DFT results

With HSE06 hybrid DFT, we obtain for a Li–Mn defect pair (Li_i–Mn_Ga) in α-gallium nitride (charge 0, spin 5/2, about Cs symmetry, nucleus: Ga with 4 N at 1.92 to 1.96 Å, 3.18 Å from the atom with the most spin, mean of 2 alike) (remark: the isotropic part lacks core polarization) a principal value of A(⁶⁹Ga) closest to zero of 6.14 MHz, a gallium-69 hyperfine parameter along the principal axis of second-strongest coupling of 6.98 MHz and a largest-magnitude principal value of the ⁶⁹Ga hyperfine tensor of 8.16 MHz.
With HSE06 hybrid DFT, we obtain for Pt substituting for Ga (Pt_Ga) in zinc-blende gallium arsenide (F-43m, No. 216) (charge -2, spin 1/2, about Cs symmetry, nucleus: Ga with 4 As at 2.44 to 2.48 Å, 4.02 Å from the atom with the most spin, mean of 2 alike) (remark: the isotropic part lacks core polarization) a principal value of A(⁶⁹Ga) closest to zero of 35.9 MHz, a gallium-69 hyperfine parameter along the principal axis of second-strongest coupling of 38.7 MHz and a largest-magnitude principal value of the ⁶⁹Ga hyperfine tensor of 47.4 MHz.
Calculations on O on P's site next to S on P's site in zinc-blende GaP (F-43m) (charge +1, spin 1/2, about Cs symmetry, nucleus: Ga with 2 P at 2.37 Å and 1 S at 2.46 Å, with the most spin) with HSE06 hybrid DFT (remark: this charge is never the stable one; the isotropic part lacks core polarization) yield a principal value of A(⁶⁹Ga) closest to zero of 2582 MHz, a gallium-69 hyperfine parameter along the principal axis of second-strongest coupling of 2583 MHz and a largest-magnitude principal value of the ⁶⁹Ga hyperfine tensor of 2818 MHz.
With HSE06 hybrid DFT, we obtain for a vacancy–Ga defect pair (V_O–Ga_Al) in theta-aluminum oxide (C2/m, No. 12) (charge +1, spin 1/2, on the Al site with 4 O at a mean 1.77 Å and the O site with 3 Al at a mean 1.83 Å, about Cs symmetry, nucleus: Ga with 3 O at 1.83 to 1.87 Å, part of the defect and with the most spin) (remark: this charge is never the stable one; the isotropic part lacks core polarization) a principal value of A(⁶⁹Ga) closest to zero of 2171 MHz, a gallium-69 hyperfine parameter along the principal axis of second-strongest coupling of 2172 MHz and a largest-magnitude principal value of the ⁶⁹Ga hyperfine tensor of 2431 MHz.